Simulation summary

| crystal | space group | measured | theory | static dielectric constant κ |
|---|---|---|---|---|
| BeCdSn2P4 | #82 | - | r2SCANh | 11.9 |
| LuTa7O19 | #188 | - | r2SCANh | 38.3 |
| LuMoO4 | #15 | - | r2SCAN+U+rVV10, with HSE06's ε∞ | 19.0 |
| Sc2TiO5 | Cmc21 | - | r²SCAN | 18.7 |
| ordered In0.25Al0.75As | #215 | - | HSEsol | 10.9 |
| KNa2GaO3 | #62 | - | r2SCANh | 12.9 |
| α-strontium metagermanate | - | SrGeO3 (perovskite, Pm-3m): static permittivity 100 (approximate, powdered compact, capacitance at 100 kHz, decompressed high-pressure phase, far-IR reflectivity and capacitance) | r2SCANh | 7.8 |
| CsCuO | #139 | - | r²SCAN | 7.8 |
| CaLaCrTiO6 | #7 | - | r2SCAN+U, with HSE06's ε∞ | 27.9 |
| AgGaTe2 | I-42d | static permittivity 14.5 (along c, 300 K) | r²SCAN | 12.3 |
| Au(NO2)(NO3)4 (nitryl tetranitratoaurate) | #14 | - | r2SCANh | 4.5 |
| Tl2Pt3SnS6 | #164 | - | r²SCAN | 16.3 |
| 1:2 ordered perovskite barium magnesium tantalum oxide | - | static permittivity 24 (ceramic, microwave frequency) | HSE | 29.1 |
| rhombohedral LN | #161 | static permittivity 28 (single crystal, 298 K, component along modulating field) | r2SCANh | 33.3 |
| PbLa2Te4 | #122 | - | HSE | 57.5 |
| La2FeCrO6 | #14 | - | r2SCAN+U, with HSE06's ε∞ | 26.8 |